Calculated properties

r2SCAN+rVV10 predicts that In2S4Zn (space group #4) has a formation enthalpy of -0.7 eV atom⁻¹.
r²SCAN predicts that MgSn(BO3)2 (space group R-3) has a volumetric mass density of 4.52 g/cm3, a decomposition energy ΔE_d (compound minus competing phases) of -22 meV atom⁻¹ and a cohesive energy per atom of 5.96 eV atom⁻¹.
r²SCAN predicts that ζ-C3Nb4 has a total magnetic moment per atom of 0.0 Bohr magnetons per atom.
GGA-PBE predicts that LaCu3O4 (space group Pm-3n) has a computed band gap of 0.0 eV.
r2SCAN+U gives Cl3CrNa (space group #20) a highest magnetic moment on any atom of 3.46 μB, a magnetic polarization J of 0.00 T and a magnetic energy difference ΔE = E_other − E_FM (lowest-energy other order) of -45 meV per magnetic atom.
r²SCAN gives FeIr3Y2 (space group #194) a volume of 18 Å³ per atom.
r2SCAN+rVV10 predicts that CrS4SnTl (space group #6) has a highest magnetic moment on any atom of 2.75 μB, a magnetic polarization J of 0.00 T and a magnetic energy difference ΔE = E_other − E_FM (lowest-energy other order) of -19 meV per magnetic atom.
GGA-PBE gives Ir3Lu (space group #166) a formation enthalpy of -0.5 eV atom⁻¹.
r²SCAN gives AgAuTe4Tl2 (space group #82) a volumetric mass density of 7.26 g/cm3, a decomposition energy ΔE_d (compound minus competing phases) of 65 meV atom⁻¹, a cohesive energy per atom of 2.58 eV atom⁻¹ and an electronic DOS g(E_F) of 0.029 per eV per atom.
r²SCAN predicts that BaO13S4 (space group #15) has a volume of 15 Å³ per atom.
r2SCAN+rVV10 predicts that Ag2Br6Pd (space group #162) has a volumetric mass density of 5.28 g/cm3, a decomposition energy ΔE_d (compound minus competing phases) of 24 meV atom⁻¹ and a cohesive energy per atom of 2.53 eV atom⁻¹.
r2SCAN+rVV10 gives Tl2MnSe2 (space group C2/m) a formation enthalpy of -0.6 eV atom⁻¹.
HSE gives K2O6PdPt3 (space group #166) a computed band gap of 0.9 eV.
r²SCAN predicts that Dy3S6Sc (space group #148) (remark: 4f moments left out) has a total magnetic moment per atom of 0.0 Bohr magnetons per atom.
r²SCAN gives MnNi3Be2 (space group Cmmm) a highest magnetic moment on any atom of 3.40 μB, a magnetic polarization J of 0.97 T, a magnitude of the spin polarisation P at the Fermi energy of 14 % and a magnetic energy difference ΔE = E_other − E_FM (lowest-energy other order) of 23 meV per magnetic atom.
r²SCAN gives HNaS (space group #160) a computed direct band gap of 3.94 eV.
GGA-PBE gives CaTe (space group #63) a computed direct band gap of 1.69 eV.
r²SCAN gives Ag2GaMnTe4 (space group #31) a formation enthalpy of -0.2 eV atom⁻¹.
GGA-PBE gives Al2SiSrZn (space group #107) a volumetric mass density of 3.84 g/cm3, a decomposition energy ΔE_d (compound minus competing phases) of -15 meV atom⁻¹, a cohesive energy per atom of 3.14 eV atom⁻¹ and an electronic DOS g(E_F) of 0.30 per eV per atom.
r²SCAN predicts that Al2BCSc (space group #194) has a volume of 14 Å³ per atom.
r²SCAN predicts that Ba4Fe3ZrO12 (space group Im-3) has a computed band gap of 1.1 eV.
HSE gives AsCdCs (space group #187) a computed band gap of 0.5 eV.
r²SCAN predicts that FO4PTe (space group #9) has a computed band gap of 5.3 eV.
r2SCAN+U gives Co2Ni2O8Zn (space group #44) a volume of 10 Å³ per atom.